reaction Ir(CH2CHCHCH)(Cp)* → Ir(Cp)* + CH2CHCHCH* on Ir(100) / r2SCAN+rVV10//rev-vdW-DF2 (remark: this method puts whole depositions too far uphill) / energy of reaction with all species adsorbed separately -0.88 eV
InP (F4̄3m, cubic), As substituting for In at the P core of a 90° Shockley partial, Burgers vector 1/6⟨112⟩, line along ⟨110⟩, glide plane (111), core structure: glide set, with the double-period reconstruction, one defect per 16.7 Å of line / r2SCAN (remark: this method missed its lab check in Si) / defect–dislocation binding energy at midgap E_F, q = 0 at the core and q = +1 in the bulk, positive for attraction 1.04 eV / segregation energy to the dislocation for charge state 0, sign chosen so that positive means attraction 1.16 eV
SiO₂(101) (α-cristobalite, single SiOH: 4.9 nm⁻²), C atom (in C9H24N3O3Zr; bonded to 3 H and N; one of 3 alike) of the adsorbed product of the step O-Zr(NEtMe)3* + O3 → O-Zr(NEtMe)2(NMeCHMe-OOOH)* (earlier: Zr(NEtMe)4 binds at O-H and loses NEtMe as HNEtMe), coverage 0.61 per nm² / r2SCAN on r2SCAN+rVV10 geometries (remark: the product may have lower forms) / Bader effective charge of carbon in the ground state 0.39 e / Bader charge on C in the core-hole state, including the charge of the hole -0.75 e / adsorbate Bader electron gain in the core-hole state (overstates charge transfer) 0.09 / spread of the C 1s initial-state shifts across like atoms (highest minus lowest) 0.34 eV
OH adsorbed on bare Cu(110), coverage 0.93 per nm², intact / vdW-DF2 / length of the shortest adsorbate-to-surface O-Cu bond 1.99 Å
perovskite cell of 8 SrTiO₃ units with 4 of its strontium atoms replaced by calcium, one quasi-random cell, (111) film at +2% biaxial strain, space group P1, pseudocubic axes a ≤ b ≤ c / PBEsol (remark: the same calculation in PBEsol on the r2SCAN+rVV10 structure missed its lab check) / optical dielectric constant along the a axis 5.95 / high-frequency relative permittivity ε_∞ in the b direction 5.76 / electronic (ion-clamped) permittivity along c 5.39
step NH₃* → NH₂* + H* on hfac-precovered Rh(111) (1.3 hfac/nm²), 1.57 nm² cell, hfac: hexafluoroacetylacetonate / RPBE//rev-vdW-DF2 (remark: any barrier to entering the layer is left out) / transition-state energy relative to the gas-phase reactant 0.72 eV
low-density non-crystalline InGaZnO₄ (mass density 4.75 g/cm³), In atom (with a share of the trapped electrons; neighbours O at 2.11, 2.15, 2.15 and 2.17 Å; nearest metal Ga at 3.03 Å; 2.01 Å from the defect) at an O vacancy (charge 0; the missing O was bonded to 2 In and 1 Ga; nearest metals Ga at 1.4 Å, In at 2.0 Å, In at 2.0 Å, Ga at 3.1 Å and Zn at 3.1 Å) / r2SCAN (remark: not checked against measurements; a learned potential made the glass; with the core hole its sign may differ) / In 1s BE shift (initial state only) vs. mean In BE of the defect-free film 0.00 eV / initial-state In 1s core-level binding energy shift relative to the same atom in the defect-free structure 0.32 eV
Ge(100)-(2×1), with one SH and one H on each dimer, and every SH on the same side of the row, band of the skeletal bend at Hf bonded to three N and S (mixed with the skeletal bend at N bonded to two C and Hf; torsion of CH3 bonded to N; one mode per cell) at the reacting site after the step S-H* + Hf(NMe2)4 → S-Hf(NMe2)3* + HNMe2, 1.3 nm² cell / PBEsol (remark: not checked against measurements; the product may have lower forms; rough, from few k-points) / in-plane IR intensity per cell (x + y) 45 km/mol
a single O adatom on bare wurtzite ZnO(10-10) / transition-state theory on r2SCAN+rVV10 (remark: this method missed its lab check on barriers; the search for paths was incomplete; assumes that the spin changes freely along the path; the prefactor is assumed, and may be tenfold off) / per-path rate constant for hopping in the lowest-barrier direction at 25 °C 160 s⁻¹ / per-path rate constant for hopping in the lowest-barrier direction at 100 °C 31000 s⁻¹ / per-path rate constant for hopping in the lowest-barrier direction at 250 °C 1.3e+07 s⁻¹ / per-path rate constant for hopping in the lowest-barrier direction at 400 °C 3.8e+08 s⁻¹
4H-SiC (P6₃mc, hexagonal), Sc replacing Si paired with antisite C on the Si sublattice, 4H polytype, charge 0, spin 1/2, on the hexagonal site of Si and the quasi-cubic site of Si, about Cs symmetry, nucleus: C with 3 Si at 1.86 to 1.87 Å, with the most spin / HSE06 / smallest-magnitude principal component of the carbon-13 HFC tensor 28.3 MHz / ¹³C hyperfine tensor eigenvalue with the second-largest absolute value 28.6 MHz / principal ¹³C hyperfine coupling constant of largest magnitude 210 MHz / core spin-polarisation contribution to the ¹³C Fermi contact term -69.8 MHz
clean TiN(100) surface, surface Ti atom (bonded to 5 N, and to Al of the adsorbate; 0.1 Å below the adsorbate-free surface's top heavy atom) beside the adsorbed product of the step AlCl3 → AlCl2* + Cl*, coverage 0.86 per nm² / RPBE ΔSCF on r2SCAN+rVV10 geometries (remark: its lab check passed, but had no case like this; the product may have lower forms) / XPS chemical shift of Ti 2p3/2 from the substrate component -0.11 eV
GaAs, Sn replacing Ga paired with S replacing As, charge 0, C3v symmetry, atom: the defect's S, with 3 Ga as neighbours / r2SCAN (remark: the structure may be metastable in r2SCAN) / largest eigenvalue of the on-site force-constant matrix (all other atoms held fixed) 9.78 eV/Å² / second-largest eigenvalue of the single-atom Hessian (all other atoms frozen) 9.77 eV/Å² / on-site IFC (softest axis, other atoms fixed) 3.01 eV/Å²